Computed values

compound & space group & system & functional & remark & result & observed \\
\hline
YPt5Al2 & I4/mmm & - & HSEsol & without LO-TO splitting & highest Γ-point phonon frequency 364 cm⁻¹ & - \\
C49 TiSi2 & Cmcm & +1% biaxial strain in the (100) plane & r²SCAN & - & lowest q = 0 optical phonon frequency ν$_{opt}$ (minus sign if imaginary) 198.3 cm⁻¹ & - \\
orthorhombic GaAlPSb & Pmm2 & (010)-plane biaxial strain: +2% & GGA-PBEsol & without LO-TO splitting & highest Γ-point phonon frequency 386 cm⁻¹ & - \\
rhombohedral TiIr$_{3}$ & R$\bar{3}$m & - & r²SCAN & - & C33 653.3 GPa; C44 158.0 GPa; Poisson's ratio (Voigt–Reuss–Hill average) 0.262; polycrystalline longitudinal sound velocity 5.585 km s⁻¹; transverse wave speed c$_{T}$ in a polycrystalline solid 3.170 km s⁻¹; Debye temperature from elastic constants 431.7 K & - \\
cubic ZrW & Fd$\bar{3}$m & - & r²SCAN & - & formation energy 0.17 eV per atom & - \\
BaNbNO2 & P4mm & - & PET-OMAD-S (machine-learned potential) & without LO-TO splitting & highest Γ-point phonon frequency 716 cm⁻¹ & - \\
orthorhombic lead thiosilicate & Ama2 & - & GGA-PBEsol & - & hole eff. mass (directional harmonic avg.) 0.861 m_0; shear modulus (VRH average) 14.49 GPa; modulus of elasticity (Hill average) 38.41 GPa; Poisson's ratio (Voigt–Reuss–Hill average) 0.325; polycrystalline longitudinal sound velocity 3.145 km s⁻¹ & - \\
tetragonal Sc$_{2}$Zr$_{2}$Au & I4/mmm & - & MACE-MPA-0 (machine-learned potential) & - & formation energy -0.30 eV per atom & - \\
monoclinic Cu$_{2}$CdSiSe$_{3}$Te & Cm & - & WC & - & computed E$_{g}$ (direct) 0.293 eV & - \\
rhombohedral YVN$_{2}$ & R$\bar{3}$m & - & r2SCAN+SOC & - & formation energy -1.40 eV per atom & - \\
Cl3 F1 P1 Rb1 & P1 & - & r²SCAN & - & formation energy -1.62 eV per atom & - \\
orthorhombic Sc$_{3}$As$_{2}$S & Immm & (100)-plane biaxial strain: -1% & r²SCAN & doubtful: the average over energy may be far from the value at the Fermi level itself, and can even change the other way & density of states within about 0.2 eV of the Fermi energy 0.289 states/eV per atom & - \\
monoclinic Sr$_{2}$Sn$_{3}$O$_{8}$ & C2/m & - & rigid-ion Morse (force field) & - & shear modulus (VRH average) 40.69 GPa; modulus of elasticity (Hill average) 107.0 GPa; highest Γ-point phonon frequency of the simulation cell 736.8 cm⁻¹; Poisson's ratio (Voigt–Reuss–Hill average) 0.315; polycrystalline longitudinal sound velocity 5.214 km s⁻¹; transverse wave speed c$_{T}$ in a polycrystalline solid 2.708 km s⁻¹ & - \\
trigonal Ta$_{2}$ZrCN$_{2}$ & P3m1 & - & GGA-PBEsol & without LO-TO splitting & highest Γ-point phonon frequency 636 cm⁻¹ & - \\
MgCN2 & R-3m & - & r²SCAN & - & static dielectric constant ε$_{0}$ 8.1 & - \\
tetragonal RuPt & P4/mmm & applied [100]–[001] shear of +1.8% & GGA-PBEsol & - & density of states within about 0.2 eV of the Fermi energy 1.342 states/eV per atom; average Fermi velocity 4.821 10⁵ m/s; energy relative to the unstrained structure 3.327 meV atom⁻¹; shear stress component 4.104 GPa & - \\
tetragonal CuTiGe & I4/mmm & - & PET-OMat-S (machine-learned potential) & - & bulk modulus 129 GPa & - \\
trigonal Ti$_{2}$Sn$_{3}$S$_{7}$Se$_{3}$ & P3m1 & +1.5% strain along [11$\bar{2}$0], no Poisson relaxation & rVV10 & - & lowest q = 0 optical phonon frequency ν$_{opt}$ (minus sign if imaginary) 14.64 cm⁻¹ & - \\
Fr2PdH6 & Fm-3m & at 1 GPa & RS-DDH & - & computed E$_{g}$ (direct) 5.649 eV & - \\
cubic WCo$_{2}$ & Fd$\bar{3}$m & at the lattice parameters of TaCo$_{2}$ & MS0 & - & computed band gap E$_{g}$ 0.00 eV & - \\
trigonal GeInSbSe & P3m1 & - & LDA (VWN) & - & computed band gap E$_{g}$ 0.18 eV & - \\
rhombohedral AuSn$_{2}$ & R$\bar{3}$m & applied [11$\bar{2}$0]–[0001] shear of +1.5% & HSE & doubtful & energy relative to the unstrained structure 0.272 meV atom⁻¹; shear stress component 0.248 GPa & - \\
tetragonal ZrTa$_{2}$Hf$_{3}$ & P4/mmm & - & revTPSS & - & density of states within about 0.2 eV of the Fermi energy 1.714 states/eV per atom & - \\
NiAs-type CrTe & P63/mmc & - & BEEF-vdW & - & lowest q = 0 optical phonon frequency ν$_{opt}$ (minus sign if imaginary) 95.62 cm⁻¹ & - \\
orthorhombic MoPt$_{2}$ & Immm & (100) plane strained biaxially by +1.6%, remaining dimensions unchanged & OFR2 & - & density of states within about 0.2 eV of the Fermi energy 0.646 states/eV per atom; average Fermi velocity 5.047 10⁵ m/s; energy relative to the unstrained structure 16.00 meV atom⁻¹; mean biaxial stress (tension positive) 10.43 GPa & - \\
InGaAl2P4 & Amm2 & - & HSE & - & computed E$_{g}$ (direct) 2.244 eV & - \\
orthorhombic CsAuHgTe$_{2}$ & Cmme & - & r2SCAN+D3(BJ)-ATM & - & one-third of the trace of the high-frequency dielectric tensor 6.883; n$_{∞}$ (orientational average) 2.624 & - \\
tetragonal SrAgLaIn & P4mm & - & GGA-PBEsol & - & volume 29.0 Å3/atom & - \\
rhombohedral AsGa$_{2}$Al$_{2}$N$_{5}$ & R3m & - & TPSS & - & computed band gap E$_{g}$ 0.00 eV & - \\
hexagonal digallium trisulfide & P6$_{1}$ & - & GGA-PBEsol & - & lowest q = 0 optical phonon frequency ν$_{opt}$ (minus sign if imaginary) 42.55 cm⁻¹; one-third of the trace of the high-frequency dielectric tensor 6.286; n$_{∞}$ (orientational average) 2.507 & Ga2S3 (γ, F-43m): electronic permittivity 5.8 (298 K, infrared reflectivity) \\
orthorhombic In$_{2}$Al$_{3}$As$_{3}$Sb$_{2}$ & Imm2 & - & r²SCAN & - & computed band gap E$_{g}$ 0.78 eV & - \\
L12 Fe$_{3}$Ga & - & applied [001]–[110] shear of +3% & r2SCAN+rVV10 & - & density of states within about 0.2 eV of the Fermi energy 0.397 states/eV per atom; average Fermi velocity 3.521 10⁵ m/s; DOS spin polarization near E$_{F}$ -45.38 %; maximum site-projected spin moment 2.545 μB; energy relative to the unstrained structure 4.561 meV atom⁻¹; shear stress component 4.084 GPa & unstrained Fe3Ga (Fm-3m): ordered moment 2.18 μB (for Fe, 298 K, site D) \\